Computed values

[r2SCAN+U] Ni8Co3SnP8O32 (space group P1): formation energy = -1.98 eV/atom
[DFT (r2SCAN)] SnTi11La24O60 (space group Pm): formation energy = -3.62 eV/atom
[DFT (r2SCAN)] Ag7Ba2 (space group R-3m): formation energy = -0.17 eV/atom
[DFT (r2SCAN)] Zr2HfN4 (space group Pnma): formation energy = -1.75 eV/atom
[r2SCAN+rVV10] Bi4Pd4Ba3 (space group Immm): formation energy = -0.69 eV/atom
[r2SCAN+U] Ni16Sn15AsO48 (space group R3): formation energy = -1.59 eV/atom
[optB86b-vdW] HgPb2O2I2 (space group C2/m): formation energy = -0.83 eV/atom
[DFT (r2SCAN)] Au2LaSi2 (space group I4/mmm): formation energy = -0.69 eV/atom
[DFT (r2SCAN)] La4Ag3Ga (space group P4/mmm): formation energy = -0.36 eV/atom
[DFT (r2SCAN)] Pd5AgSn3 (space group P63/mcm): formation energy = -0.44 eV/atom
[DFT (r2SCAN)] Mn6Fe7 (space group R-3m): formation energy = 0.04 eV/atom
[DFT (PBEsol)] Zr4N3 (space group C2/m): formation energy = -1.72 eV/atom
[r2SCAN+rVV10] As16S17 (space group P1): formation energy = -0.14 eV/atom
[r2SCAN+rVV10] Pd5Cu3 (space group Cmmm): formation energy = -0.07 eV/atom
[DFT (r2SCAN)] Ca3Co4Ga4 (space group I-43m): formation energy = -0.29 eV/atom
[r2SCAN+rVV10] MgK2GeTe4 (space group I-42m): formation energy = -0.85 eV/atom
[DFT (r2SCAN)] B2O3-I: formation energy = -2.54 eV/atom; vs experiment: formation enthalpy = -1273.5 kJ/mol (hexagonal, 298 K)
[r2SCAN+rVV10] Hf4BN3 (space group Pm-3m): formation energy = -1.74 eV/atom
[r2SCAN+rVV10] Sn3Sc10Sb3 (space group P-62m): formation energy = -0.89 eV/atom
[DFT (r2SCAN)] CaGeF6 (space group Fm-3m): formation energy = -3.29 eV/atom
[DFT (r2SCAN)] ZnTi3N2 (space group P63/mmc): formation energy = -1.40 eV/atom
[DFT (r2SCAN)] In2Ir2O8H (space group P1): formation energy = -1.22 eV/atom
[r2SCAN+rVV10] SrCoOS (space group P63mc): formation energy = -1.84 eV/atom
[DFT (r2SCAN)] Sc2TlC (space group P63/mmc): formation energy = -0.64 eV/atom